Calculated properties

Calculations on Mo3TaS4Se4 (P3m1) with DFT-LDA yield an electronic density of states near the Fermi level (within about 0.4 eV) of 0.212 states/eV per atom.

Calculations on Zr2HfN3 (C2/m) with WC yield an electronic density of states near the Fermi level (within about 0.4 eV) of 0.306 states/eV per atom and a relative energy vs. P2/m ordering of -3.652 meV/atom.

With DFT (PBE), we obtain for ZrTi2N3 (P-3m1) (P-3m1 order with 33% unlike pairs) an electronic density of states near the Fermi level (within about 0.4 eV) of 0.373 states/eV per atom.

Calculations on NbBiAs2I2 (Imm2) with r2SCAN meta-GGA (remark: doubtful: the average over energy may be far from the value at the Fermi level itself, and can even change the other way) yield an electronic density of states near the Fermi level (within about 0.4 eV) of 0.262 states/eV per atom.

Calculations on Ni4Co4Si3Ge (Pm) (-1% axial strain in the [010] direction) with DFT (PBE) yield an electronic density of states near the Fermi level (within about 0.4 eV) of 0.762 states/eV per atom, a strain energy per atom of 0.750 meV/atom and a σ (uniaxial, tension positive) of -2.271 GPa.

Calculations on Hf8C3N3 (Cm) (Cm ordering, 67% unlike pairs) with DFT (PBEsol) yield an electronic density of states near the Fermi level (within about 0.4 eV) of 0.422 states/eV per atom and an energy measured from that of the C2/m ordering with an unlike-pair fraction of 33% of -18.27 meV/atom.

Calculations on Hf2W2S3Te5 (Pm) (in the W2Mo2S3Te5 lattice) with rev-vdW-DF2 yield an electronic density of states near the Fermi level (within about 0.4 eV) of 0.671 states/eV per atom.

With DFT (PBE), we obtain for SnSiGe8C2 (Cm) (-0.8% (010) biaxial strain) an electronic density of states near the Fermi level (within about 0.4 eV) of 0.095 states/eV per atom.

Calculations on ZnAuMn2 (P4/mmm) with RPBE yield an electronic density of states near the Fermi level (within about 0.4 eV) of 0.637 states/eV per atom and a largest single-site spin moment (m_max) of 3.887 Bohr magnetons.

With DFT-LDA, we obtain for ordered Ba0.5Sr0.5O10 (P422) (+2% axial strain in the [110] direction) an electronic density of states near the Fermi level (within about 0.4 eV) of 0.593 states/eV per atom.

Calculations on In7AlN7As (Pm) with r2SCAN meta-GGA yield an electronic density of states near the Fermi level (within about 0.4 eV) of 0.052 states/eV per atom.

Calculations on NbW3S7Se (P3m1) (ε_biax = +2% in the (0001) plane, all other strains zero) with optB88-vdW (remark: doubtful) yield an electronic density of states near the Fermi level (within about 0.4 eV) of 0.197 states/eV per atom.

With r2SCAN meta-GGA, we obtain for Cr3Nb2Zr3N8 (Pm) (in the Ti3Nb2Cr3N8 lattice) an electronic density of states near the Fermi level (within about 0.4 eV) of 0.268 states/eV per atom, a spin polarisation in the vicinity of the Fermi level of -11.93 % and a largest single-site spin moment (m_max) of 2.052 Bohr magnetons.

Calculations on wolframite-type ferrous tungstate (non-spin-polarized) with DFT (PBE) (remark: doubtful: the average over energy may be far from the value at the Fermi level itself, and can even change the other way) yield an electronic density of states near the Fermi level (within about 0.4 eV) of 0.617 states/eV per atom.

Calculations on MoAsI (Pnma) (+0.5% (001) biaxial strain) with optB88-vdW yield an electronic density of states near the Fermi level (within about 0.4 eV) of 0.605 states/eV per atom.

With DFT (PBE), we obtain for Bi4InAu3 (P-3m1) an electronic density of states near the Fermi level (within about 0.4 eV) of 0.425 states/eV per atom.

Calculations on Al3TiLa2O9 (Cmmm) with AM05 yield an electronic density of states near the Fermi level (within about 0.4 eV) of 0.200 states/eV per atom, a spin polarisation in the vicinity of the Fermi level of 99.24 % and a largest single-site spin moment (m_max) of 1.008 Bohr magnetons.

Calculations on Ti2NbSr3O9 (P4/mmm) with LAK (remark: doubtful) yield an electronic density of states near the Fermi level (within about 0.4 eV) of 0.187 states/eV per atom.

With DFT (PBE), we obtain for Al3ZnPd12 (P4/mmm) (remark: doubtful) an electronic density of states near the Fermi level (within about 0.4 eV) of 0.737 states/eV per atom.

With DFT-LDA, we obtain for CoNi3Si8 (R-3m) (-2% uniaxial strain along [100]) an electronic density of states near the Fermi level (within about 0.4 eV) of 0.209 states/eV per atom, a strain energy per atom of 2.860 meV/atom and a σ (uniaxial, tension positive) of -3.839 GPa.

Calculations on ordered Co2Si0.75Ge0.25 (Pm) (moments aligned ferromagnetically) with DFT (PBE) yield an electronic density of states near the Fermi level (within about 0.4 eV) of 0.975 states/eV per atom, a spin polarisation in the vicinity of the Fermi level of -9.65 % and a largest single-site spin moment (m_max) of 0.431 Bohr magnetons.

With optB88-vdW, we obtain for ZrMoN2 (P-3m1) (P-3m1 order with 62% unlike pairs) an electronic density of states near the Fermi level (within about 0.4 eV) of 0.418 states/eV per atom.

With DFT-LDA, we obtain for Ta5Zr2TiSi4 (Cmm2) an electronic density of states near the Fermi level (within about 0.4 eV) of 0.609 states/eV per atom.

Calculations on TaNbTi2Al12 (Pmmm) with r2SCAN meta-GGA yield an electronic density of states near the Fermi level (within about 0.4 eV) of 0.285 states/eV per atom.

With DFT (PBE), we obtain for Pd4B3 (C2/c) an electronic density of states near the Fermi level (within about 0.4 eV) of 0.322 states/eV per atom.

Calculations on Mo3TiSe4Te4 (P3m1) with r2SCAN+rVV10 yield an electronic density of states near the Fermi level (within about 0.4 eV) of 0.292 states/eV per atom.

Calculations on LiNa2Te3 (Cmcm) with r2SCAN meta-GGA yield an electronic density of states near the Fermi level (within about 0.4 eV) of 0.333 states/eV per atom.

Calculations on Si3CGe2 (Cm) with DFT-LDA yield an electronic density of states near the Fermi level (within about 0.4 eV) of 0.150 states/eV per atom.

With rSCAN, we obtain for ordered CuS0.5Se0.5 (P3m1) (-3% (100) biaxial strain) an electronic density of states near the Fermi level (within about 0.4 eV) of 0.329 states/eV per atom.

Calculations on SnCdO2 (Pm) with DFT-LDA yield an electronic density of states near the Fermi level (within about 0.4 eV) of 0.070 states/eV per atom.

With DFT (PBEsol), we obtain for VNb2WO8 (Pm) (remark: doubtful) an electronic density of states near the Fermi level (within about 0.4 eV) of 0.470 states/eV per atom.

Calculations on Pb2SiGe3 (P3m1) with r2SCAN+rVV10 yield an electronic density of states near the Fermi level (within about 0.4 eV) of 0.152 states/eV per atom.